{"compound": "elemental silicon", "system": "Al-vacancy complex (v_Si–Al_Si), charge 0, spin 1/2, about C2h symmetry, nucleus: Al with 6 Si at 2.75 to 2.80 Å, part of the defect, 2.75 Å from the atom with the most spin", "method": "r2SCAN on HSE06 geometries", "remark": "sensitive to the k-mesh; the isotropic part lacks core polarization", "²⁷Al Fermi contact coupling A_iso [MHz]": -70.2, "²⁷Al dipolar hyperfine coupling b (A∥ = a_iso + 2b) [MHz]": -1.11}
{"compound": "alpha-aluminum(III) oxide", "system": "vacancy–Si complex (v_O–Si_Al), charge -2, spin 1/2, about C1 symmetry, nucleus: Al with 5 O at 1.88 to 2.06 Å, 2.29 Å from the atom with the most spin", "method": "HSE", "remark": "the isotropic part lacks core polarization", "²⁷Al Fermi contact coupling A_iso [MHz]": 23.1, "²⁷Al dipolar hyperfine coupling b (A∥ = a_iso + 2b) [MHz]": 3.71}
{"compound": "aluminium nitride", "system": "H–O complex (H_i–O_N), charge +1, spin 1/2, about Cs symmetry, nucleus: Al with 4 N at 1.88 to 1.90 Å, 3.96 Å from the atom with the most spin, mean of 2 alike", "method": "HSE", "remark": "this charge is never the stable one; the isotropic part lacks core polarization", "²⁷Al Fermi contact coupling A_iso [MHz]": 27.0, "²⁷Al dipolar hyperfine coupling b (A∥ = a_iso + 2b) [MHz]": 3.18}
{"compound": "monoclinic indium gallium zinc oxide", "space_group": "P2/m", "system": "vacancy–Al complex (v_Zn–Al_Ga), Ga and Zn ordered in rows, charge -1, spin 1/2, about C1 symmetry, nucleus: Al with 5 O at 1.81 to 1.99 Å, part of the defect, 3.98 Å from the atom with the most spin", "method": "HSE", "remark": "this charge is never the stable one; the isotropic part lacks core polarization", "²⁷Al Fermi contact coupling A_iso [MHz]": -0.21, "²⁷Al dipolar hyperfine coupling b (A∥ = a_iso + 2b) [MHz]": 0.27}